Simulation summary

## SrRhCd (P21/c), (011) surface
r2SCAN results
work function: 2.4 eV

## TaGe (P2_13, cubic), (110) facet
r2SCAN results
work function: 4.7 eV

## bismuth-I, (01-12) facet
r2SCAN+rVV10 results
work function: 4.1 eV
measured: Bi (rhombohedral, R-3m): work function = 4.34 eV

## LaCu2In2 (P4/nmm, tetragonal), (111) facet
r2SCAN+rVV10 results
work function: 3.9 eV

## Ta3GeC2 (P6_3/mmc, hexagonal), (10-10) facet
r2SCAN results
work function: 3.7 eV

## CaAuP (P6_3/mmc, hexagonal), (10-13) facet
PBEsol results
work function: 2.8 eV

## VCoB3 (Cmcm), (010) surface, no spin
r2SCAN results
work function: 5.1 eV

## NaRhBi (Pnma, orthorhombic), (101) facet
r2SCAN+rVV10 results
work function: 3.0 eV

## SmScSi (I4/mmm, tetragonal), (001) facet
r2SCAN results
work function: 2.5 eV

## tetragonal Mn2B (I4/mcm), (103) surface
r2SCAN results
work function: 4.5 eV

## Nb2VC2 (C2/c, monoclinic), (10-1) facet
r2SCAN results
work function: 3.9 eV

## ThCr2Si2C (P4/mmm, tetragonal), (113) facet
PBEsol results
work function: 4.1 eV

## Sc5MgIn2 (P4/mmm, tetragonal), (112) facet
r2SCAN results
work function: 3.8 eV

## NbNiAs2 (Pnma, orthorhombic), (210) facet, no spin
r2SCAN results
work function: 4.6 eV

## La2UTc2 (C2/c), (100) surface
r2SCAN+rVV10 results
work function: 3.0 eV

## Na3Cd2In9 (Immm), (013) surface
r2SCAN+rVV10 results
work function: 3.5 eV

## ScZr4N4 (I4/m), (100) surface
r2SCAN results
work function: 2.7 eV

## ScHf5Si4 (P4/m, tetragonal), (120) facet
r2SCAN results
work function: 4.0 eV

## Mg3Pd (P63/mmc), (10-10) surface
r2SCAN results
work function: 3.3 eV

## MoPd7 (C2/m, monoclinic), (10-1) facet
r2SCAN results
work function: 4.7 eV

## HfMoN2 (Pnma, orthorhombic), (101) facet
r2SCAN results
work function: 3.7 eV

## Ho2Tm2Ir3 (R-3m, rhombohedral), (0001) facet
r2SCAN results
work function: 2.5 eV

## Rh2Pt7 (C2/m, monoclinic), (100) facet
r2SCAN+rVV10 results
work function: 5.4 eV

## Lu3CO2 (C2/c, monoclinic), (100) facet
r2SCAN results
work function: 3.2 eV